DFT results

* PtAl2 (space group Fm-3m), Ir migration by the vacancy mechanism, on Al's site, paired with a vacancy of Al: optB86b-vdW on r²SCAN geometries (remark: not checked against measurements; activation energies built on it missed their lab check) migration energy for three-dimensional diffusion 2.02 eV, maximum saddle-point energy of the dopant-moving jumps, with the lowest dopant–vacancy pair as zero 2.02 eV
* interstitial Zn in amorphous Cu₅₀Zr₅₀, relaxed from the largest voids, site-averaged: r2SCAN (remark: a learned potential made the glass) QTAIM charge of Zn at the equilibrium position -0.95 e, Bader volume of Zn at rest 18.6 Å^3, magnetic moment of Zn at its equilibrium site 0 μ_B, nearest-neighbor distance of Zn in the relaxed structure 2.46 Å
* amorphous oxide with a metal composition of In:Ga:Zn = 3:1:1, In atom (bonded to 5 O at 2.07 to 2.29 Å), quenched sample no. 8, free of defects: LAK on r²SCAN geometries (remark: such values missed their lab check, which had only other elements; a learned potential made the glass) ¹¹⁵In NQCC (C_Q) -177 MHz
* 4-atom Mn cluster on the clean buckled-dimer Si(100)-p(2×2) surface, lowest-lying isomer found, unreacted with the support: r²SCAN+rVV10 (remark: this method missed its lab check; its magnetic state differs between methods; the flat form isn't level) Eb = (E_slab + n E_atom − E_cluster/slab)/n 3.17 eV
* unmodified nickel (111), ordered monolayer of the thiol C12H23F3S (R-SH → RS* + ½ H2, R = 12,12,12-trifluorododecyl), surface density 3.85 molecules per nm², 1 in each cell: rev-vdW-DF2 (remark: this kind of calculation missed its lab check) d_SAM (top uncoated-surface atom to top adsorbate atom, excl. H) 12.5 Å
* monoclinic ZrO2 (space group P21/c), Ti on Zr's site next to interstitial F, charge -2, spin 1/2, about C1 symmetry, nucleus: Ti with 7 O at 1.97 to 2.44 Å, part of the defect and with the most spin: DD-PBE0 on HSE06 geometries (remark: transition-metal guests' couplings missed their lab check; the orbital term is left out, and may be large) A_dip(⁴⁷Ti) (A∥ = A_iso + 2A_dip) 15.8 MHz
* Ir(100) with an adlayer of B atoms, in-plane cell area 1.19 nm²: optB88-vdW//rev-vdW-DF2 (remark: lies above a mixture of thinner and denser layers in rev-vdW-DF2) mean formation energy per adsorbate at 10.1 per nm², against BH₃(g) and H₂(g) -1.77 eV
* Si(GeH₃)(SiH₃)(OH)–GeH₃ + H2O (aqueous Si–Ge cleavage, SiGe cluster model), 3 additional explicit water molecules, pure water, direct pathway without an adduct: ωB97M-V/C-PCM//B3LYP-D4 (remark: this method missed its lab check; the change with temperature is unreliable; ωB97M-V's barriers for Ge and SiGe are far above those from measured etch rates) log10 of the reaction rate per bond in 1/s from the Eyring equation for pure water at 80 °C -2.9, log10 of the reaction rate per bond in 1/s from the Eyring equation for pure water at 160 °C -1.7
* amorphous oxide with a metal composition of In:Ga:Zn = 3:2:1, O atom (bonded to 2 In and 2 Ga at 1.91 to 2.41 Å), quenched sample no. 8, free of defects: r²SCAN with semicore states (remark: such values missed their lab check; a learned potential made the glass) NQCC C_Q for ¹⁷O 3.06 MHz
* combined attack of H₃PO₄(aq) and H₃O⁺(aq) that cleaves the Si–N bond in silicon nitride modeled as the cluster Si(NHSiH₃)₂(NH₂)-NHSiH₃, 3 extra explicit H2O, [preassociated etchant] = 1 M, associative alternative to the lowest-energy path found: LC-ωPBE-D3(BJ)/SMD//B3LYP-D4 (remark: this method missed its lab check; rough, as a constrained structure stands in for a saddle; ωB97M-V's Si-N barriers are far below those from measured etch rates) Gibbs free energy barrier at 25 °C (largest rise from the reactants or any preceding minimum) 48.9 kJ/mol
* amorphous HfO2 with 6.7 OH per nm², surface Hf atom (bonded to 6 O, and to C of the adsorbate; 3.1 Å below the adsorbate-free surface's top heavy atom; one of 2 alike) beside intact adsorbed CH2, coverage 0.84 per nm²: HSE06 ΔSCF on r²SCAN+rVV10 geometries (remark: its lab check passed, but had no case like this; one small patch, and a learned potential made the glass; its calibration, in a metal, may not carry over; at best metastable, as a reacted form is lower; a bond of the surface opens; less sure for a transition metal in a compound) BE(Hf 4f7/2) relative to E_vac of the surface prior to adsorption (single-line experimental calibration) 20.71 eV
* wurtzite GaN (space group P6₃mc), Mg replacing Ga complexed with Mg replacing Ga, charge -1, spin 1/2, about Cs symmetry, nucleus: N with 2 Ga at 1.93 Å and 2 Mg at 2.10 to 2.14 Å, with the most spin: r²SCAN on HSE06 geometries ¹⁴N NQCC 3.16 MHz, spin-up minus spin-down electron count in the atom's Voronoi cell 0.550 electrons
* theta-Al₂O₃, Hf replacing Al complexed with Mg replacing Al, charge-state-specific ground-state geometry: r2SCAN (remark: not checked against measurements) lowest principal elastic dipole moment at charge 0 (positive sign: defect expands the lattice) 17.4 eV, second-largest principal component of the elastic dipole tensor for charge state 0 (positive if the defect expands the lattice) 20.6 eV, maximum eigenvalue of the elastic dipole tensor Pij for q = 0 (positive = expansive) 21.7 eV
* surface reaction AlCl(ads) + H(ads) → Al(ads) + HCl(ads) on Al-terminated Ni₂Al₃(101̄1): rev-vdW-DF2 (remark: this method puts whole depositions too far uphill) reaction energy for separately adsorbed reactants and products 1.89 eV
* aqueous-phase reaction in which H₂SO₅ oxidizes the Ge-H bond of a GeH₂(SiH₃)-H cluster used to model SiGe, 1 mol dm⁻³ preassociated etchant, 3 further water molecules treated explicitly, oxidation in one elementary step: PBE0-D3(BJ)/SMD//B3LYP-D4 (remark: this method missed its lab check; the change with temperature is unreliable; B3LYP-D4 and ωB97M-V disagree, so the saddle may be misplaced; ωB97M-V's barriers for Ge and SiGe are far above those from measured etch rates) log10 of the Eyring rate constant per bond (s⁻¹) at 80 °C and 1 M preassociated etchant -3.8, log10 of the Eyring rate constant per bond (s⁻¹) at 130 °C and 1 M preassociated etchant -2.7
* α-cristobalite SiO₂(101) at a hydroxyl coverage of 4.9 nm⁻² (one OH per silanol Si), reaction O-Zr(NEtMe)3* → O-ZrH(NEtMe)2* + MeN=CHMe (β-hydride elimination; following O-H* + Zr(NEtMe)4 → O-Zr(NEtMe)3* + HNEtMe; the grafted Zr is bonded to one O and one OH of the surface), in-plane supercell area of 1.63 nm²: transition-state theory on r²SCAN+rVV10 (remark: not checked against measurements; the products lie above the transition state) log_10 of the elementary rate constant k in s⁻¹ for passage over the barrier at T = 100 °C -6.7, log_10 of the elementary rate constant k in s⁻¹ for passage over the barrier at T = 200 °C -2.6, log_10 of the elementary rate constant k in s⁻¹ for passage over the barrier at T = 300 °C 0.1, log_10 of the elementary rate constant k in s⁻¹ for passage over the barrier at T = 400 °C 1.9